DFT results

| crystal | system | theory | remark | ¹⁷O quadrupole coupling constant (C_Q) [MHz] |
|---|---|---|---|---|
| InGaZnO4 in a low-density amorphous state at 5.24 g/cm³ | O atom (bonded to 1 In, 1 Ga and 1 Zn; 3.36 Å from the defect) at interstitial H (charge +1; as a hydroxyl; nearest metals Ga at 2.4 Å, Ga at 2.5 Å, Ga at 2.5 Å, Ga at 2.6 Å and Zn at 2.8 Å) | HSE06 on r2SCAN geometries | such values missed their lab check; a learned potential made the glass; the sign means little, as η is near 1 | 4.36 |